First-principles data

[RPBE ΔSCF on r2SCAN+rVV10 geometries] clean Co(0001) surface, C atom (bonded to H, 2 C and Mo; C-C 1.40 to 1.42 Å, C-Mo 2.35 Å; one of 6 alike) of intact adsorbed Mo(C6H6)2, at a coverage of 1.19/nm² (remark: its lab check passed, but had no case like this; partly dissociated, with a bond stretched by over 18%): binding energy of the C 1s photoemission line (zero at the Fermi level, calibrated using one measured line) = 284.65 eV
[DFT-r2SCAN] Mo Σ7 (321)[-111] symmetric tilt GB (bcc) containing Rh, solute swapped for a Mo atom 1.8 Å from the plane of the boundary, one per 0.93 nm² of boundary area (remark: this method missed its lab check): E_seg relative to a substitutional site in bulk Mo (negative if bound) = -0.89 eV
[r2SCAN on HSE06 geometries] α-Al2O3, Zn-for-Al substitution paired with an Y-for-Al substitution, charge +1, spin 1, about C1 symmetry, nucleus: O with 2 Al at 1.89 to 1.91 Å, 1 Zn at 2.05 Å and 1 Y at 2.12 Å, 2.61 Å from the atom with the most spin (remark: the sign means little, as η is near 1): ¹⁷O NQCC = -3.38 MHz
[PBE0-D3(BJ)/SMD//B3LYP-D4] Sn–O bond breaking in Sn(OH)3–OIn(OH)2(H2O) by HF2⁻ (aq), a cluster model of oxides of In, Ga, Zn or Sn such as IGZO or ITO, 1 M etchant, 3 more waters treated explicitly, bond from the metal to the incoming group forms first (remark: this method missed its lab check; includes the metal's uptake of water; the metal may hold too few waters; forms with a further bridge, which can be much lower, were left out): Gibbs free energy of association of the separated reactants into the reactant complex at 25 °C = -74.7 kJ mol⁻¹, Gibbs free energy change at 25 °C from the separated reactants to transition state 1 (Sn-F bond-forming step) = -45.0 kJ mol⁻¹, ΔG(separated reactants → transition state 2) for forming the Sn–F bond at 25 °C = -63.0 kJ mol⁻¹
[DFT-r2SCAN] Cu-for-Al substitution at the Σ7 (321)[-111] STGB of CsCl-type NiAl, solute swapped for an Al atom 0.5 Å from the plane of the boundary, one per 0.92 nm² of boundary area (remark: not checked against measurements): solute segregation energy, referenced to a substitutional site in bulk NiAl (negative values favour segregation) = -0.22 eV
[ωB97M-V/SMD//B3LYP-D4 with no outer waters and a literature proton hydration energy] the aqueous equilibrium [Pt(C2H3O2)(H2O)3]⁺ ⇌ [Pt(C2H3O2)(OH)(H2O)2] + H⁺, ligand, in any protonation state: acetate (remark: this method missed its lab check; the method's mean absolute error on like measurements is 4.1 log units): acid ionization constant (pK_a) at 25 °C = 1.2, standard free energy of reaction (ΔG°_r, 25 °C) = 6.8 kJ mol⁻¹
[LAK on r2SCAN geometries] amorphous multicomponent oxide with In, Ga and Zn cations in a mole ratio of 3:2:1, O atom (bonded to 2 In and 2 Ga; 3.66 Å from the defect) at an O vacancy holding one H (charge +1; as H on metal; the missing O was bonded to 1 In, 1 Ga and 1 Zn; nearest metals Ga at 1.8 Å, In at 2.1 Å, Zn at 2.3 Å, Ga at 3.1 Å and In at 3.7 Å) (remark: such values missed their lab check; a learned potential made the glass): ¹⁷O QCC (C_Q) = 2.66 MHz
[HISS] HfZrO4 in Pc, Ta on Hf's site, net spin 0 μB at charge -3 and 1 μB at charge -4 (remark: the host also self-traps holes; such values missed their lab check): vertical PL energy, valence band hole captured by the defect at q = -4 = 4.90 eV
[DD-RSH-CAM] ordered Mg0.5Zn0.5Se in P-4m2, #115, Rh-for-Zn substitution, ordered alloy: emission FWHM at 300 K for hole capture in charge state -1 = 0.38 eV
[r2SCAN+rVV10] non-crystalline Zr2Al2O7, one Ne atom, at one cell's bottleneck, in a ring of 4 Al, 1 Zr and 5 O atoms, centred 0.91 Å from the nearest atom of the undisturbed glass, closest contact Ne to O 2.24 Å, at the transition state (remark: a learned potential made the glass; bonds of the glass change): net Bader charge of the neon atom = -0.06 e, displacement of the most displaced atom of the amorphous host = 1.46 Å, distortion energy of the glass matrix = 2.04 eV
[rev-vdW-DF2] chlorine transfer to the surface (Ta(CH3)3Cl2* → Ta(CH3)3Cl* + Cl*) on Al-terminated Al3Ta(110) with an initial Al adatom density of 17.2 nm⁻², A = 1.4 nm²: dTS(Ta-Cl), breaking bond = 3.28 Å, transition-state imaginary-mode wavenumber with immobile slab atoms, sign dropped = 46 1/cm, net Bader charge of the adsorbate at the transition state = -0.74 e, ΔZPE‡ (forward) = -0.05 eV
[ωB97M-V//ωB97X-D3(BJ)] intermediate of the gas-phase silylation Ir(hfac)(CO)2 + SiH4 → Ir(SiH3)(CO)2 + Hhfac, singlet, whose only reacting bonds are the old Ir-O and the new Ir-Si; Hhfac: hexafluoroacetylacetone (enol), hfac: hexafluoroacetylacetonate (remark: not checked against measurements): ΔH_298 with respect to the isolated reactants = -44.0 kJ mol⁻¹